DFT results

* NbRuCoAl (P4mm), (110) surface, 8.7 Å film: PW91 (remark: doubtful) D(E) averaged from about 0.2 eV below to about 0.2 eV above E_F 0.493 states/eV per atom
* NiCoGeSi (P21): WC D(E) averaged from about 0.2 eV below to about 0.2 eV above E_F 0.480 states/eV per atom